With PBE0-D3(BJ)//ωB97X-D3(BJ), we obtain for the gas-phase DEA pathway from BF₃(OH₂) to F plus a BF₂(OH₂)⁻ ion consisting of weakly bound subunits (remark: not checked against measurements) an Eth (thermochemical, 0 K) of 5.76 eV.

With r²SCAN+rVV10//rev-vdW-DF2, we obtain for the reaction C6H6* → CHCHCHCHCHCH* on Mo(110) (remark: the same calculation in rev-vdW-DF2 missed its lab check) an energy barrier for the surface reaction from the adsorbed initial state of 1.07 eV and a transition-state energy referenced to the vapor-phase reactant of -1.73 eV.

Calculations on the S_O defect in InGaZnO₄ [P2/m] (Ga and Zn ordered in rows, charge +3, spin 1/2, on the O site with 3 In and 1 Zn at a mean 2.12 Å, about C1 symmetry, nucleus: O with 1 S at 1.63 Å, 1 Ga at 1.98 Å and 1 Zn at 2.19 Å, 1.63 Å from the atom with the most spin) with DD-PBE0 on HSE06 geometries (remark: this charge is never the stable one) yield a ¹⁷O hyperfine coupling (Axx + Ayy + Azz)/3 of -8.71 MHz, a uniaxial hyperfine constant b of the oxygen-17 nucleus (A∥ = a + 2b) of -14.0 MHz, a ¹⁷O CQ of -10.2 MHz and a local spin population from Voronoi analysis of 0.071 electrons.

Calculations on the HCP Ru (0001)/BCC Mo (110) heterostructure (mean of 3 small samples, listed from the bottom up, matched at 15:14 surface cells, strained by up to 1.4%, each crystal's close-packed rows turned from the last one's by 11°, with about 50% of the atoms exchanged at random between the two interfacial planes) with r²SCAN + Landauer transport (remark: this method missed its lab check on sharp joins of pure metals; the mixing is imposed, and needn't be stable) yield a RA of 0.893 fΩ m².

Calculations on an ordered monolayer of the silanetriol C11H26O3Si (O-H* + R-Si(OH)3 → O-Si(OH)2R* + H2O, R = undecyl) on hydroxylated α-quartz SiO₂(0001) (9.7 geminal silanols/nm²) with BEEF-vdW on rev-vdW-DF2 geometries (remark: this kind of calculation missed its lab check; the silanes aren't cross-linked; at one density or more, includes a rearrangement of the surface) yield a molecular surface concentration (3.25 or 4.87, whichever has the lower energy per molecule) of 3.25 molecules/nm².

With ωB97M-V with measured sublimation enthalpies, we obtain for the reaction Rh(CH2CHCHCH2)Cp(g) + 5/6 chd(g) → Rh(s) + 3/2 C6H6(g) + CpH(g) + 4/3 H2(g) (chd: 1,3-cyclohexadiene) (remark: this method missed its lab check) a ΔHr at 298 K of -1.29 eV.

With DFT-r2SCAN, we obtain for an unsupported 0.73-nm-thick nanosheet with (010) faces, made of TiSi [Pnma] (4 atomic layers) a relaxed interlayer spacing d_1,2 (layers numbered from the top) of 1.761 Å, a relaxed interlayer spacing d_2,3 (layers numbered from the top) of 1.853 Å and a relaxed interlayer spacing d_3,4 (layers numbered from the top) of 1.761 Å.

Calculations on the Sc_W defect in 2H-WS₂ [P6₃/mmc] (in the growth that favours it most, with chemical potentials relative to the elements of -5.54 eV for Sc and -2.74 eV for W) with r²SCAN+rVV10 with HSE06 band edges (remark: an unsure finite-size correction; not checked against measurements) yield an E_form at the VBM (q = -3) of 5.40 eV.

With r²SCAN+rVV10, we obtain for the reconstructed clean β-Ga₂O₃(010) surface after adsorption of 10.2 HBr molecules per nm² (1.37 nm² cell) (remark: a rebuilt layer, which a real surface needn't reach; from a provisional projection) a mean ICOHP of the intact Ga–O back bonds before modification, for surface Ga bonded to 1 Br of the added atoms of -4.69 eV and a mean ICOHP of the intact Ga–O back bonds after modification, for surface Ga bonded to 1 added Br of -4.61 eV.

Calculations on a surface Al atom (bonded to 6 Ru and 3 Al, and to O of the adsorbate; 0.1 Å above the adsorbate-free surface's top heavy atom) beside intact adsorbed COS on bare RuAl(110) (coverage 1.00 per nm²) with RPBE ΔSCF on r²SCAN+rVV10 geometries (remark: its lab check passed, but had no case like this; at best metastable, as a reacted form is lower) yield an EB(Al 2p3/2) − EB(substrate Al 2p3/2) of 0.76 eV.

Calculations on (dimethylamino)trimethylsilane adsorbed on amorphous Al₂O₃ surface with an OH density of 7.2 nm⁻² (1.11 nm² cell) with transition-state theory on rev-vdW-DF2//r²SCAN+rVV10 (remark: not checked against measurements; one patch of a glass that a learned potential made; the slab has a lower form) yield an activation energy for molecular desorption from the Arrhenius equation at 250 °C of 0.88 eV, a decadic logarithm of the molecular desorption rate constant in s⁻¹ at 150 °C of 9.6, a decadic logarithm of the molecular desorption rate constant in s⁻¹ at 250 °C of 11.6 and a decadic logarithm of the molecular desorption rate constant in s⁻¹ at 350 °C of 12.9.

With DFT-PBEsol, we obtain for Y- and Nb-codoped o-ZrO₂ (Pca2₁), Y at 12.5% and Nb at 12.5% of the cation sublattice (stress-free, one quasi-random Zr24Y4Nb4O64 cell, single domain, axis 1 the long one and 3 along the polarization as counted from fluorite) (remark: not checked against measurements) a piezoelectric charge constant d33 of -3.2 pm/V, a piezoelectric charge constant d31 of -4.4 pm/V, a piezoelectric charge constant d32 of -3.0 pm/V, a piezoelectric charge constant d15 of -4.2 pm/V, a piezoelectric charge constant d24 of 11.5 pm/V and an effective d33,f of a film clamped by its substrate, along c of -5.45 pm/V.